r²SCAN run on ordered Hf0.5Zr0.5O2 (Pc), substitutional aluminum on the zirconium site (AlZr), polar orthorhombic phase, Hf and Zr in alternate (001) planes, charge -1, atom: O with 1 Al at 2.04 Å, 2 Hf at 2.09 to 2.22 Å and 1 Zr at 2.37 Å, 2.0 Å from the defect finished: Bader charge of O (ground state) = -1.42 e, change in the Bader charge of O (from the perfect crystal) = -0.08 e
r2SCAN on r2SCAN+rVV10 geometries run on hydroxylated (0001) slab of wurtzite ZnO (bridging OH: 5.6 nm⁻²), surface O atom (bonded to 3 Zn, and to Ga of the adsorbate; level with the adsorbate-free surface's top heavy atom) beside the adsorbed product of the step O-H* + GaEt3 → O-GaEt2* + C2H6, 0.92 nm⁻² coverage (remark: the slab has an unscreened polarization field; the product may have lower forms) finished: Bader charge of O (ground state) = -1.27 e, Bader charge of O (with the core hole, counting its charge) = -0.81 e